Calculated properties

Formula  Case  Method  Remark  Ga 1s BE shift (initial state only) vs. mean Ga BE of the defect-free film [eV]  Initial-state ΔBE(Ga 1s) vs. the same atom without the defect [eV]
amorphous Ga-Zn oxide (Ga:Zn = 5:1)  Ga atom (bonded to 4 O; to 5 O without the defect; 2.12 Å from the defect) at an O vacancy with one H 3.9 Å away (charge +1; as H on metal; the missing O was bonded to 3 Ga; the metals nearest to the vacant site are Ga at 1.8 Å, Ga at 2.1 Å, Ga at 2.4 Å, Ga at 2.9 Å and Ga at 3.2 Å)  r²SCAN  not checked against measurements; a learned potential made the glass; without the cell's charged background, about 0.2 eV higher per unit of positive charge; with the core hole its sign may differ  0.72  0.33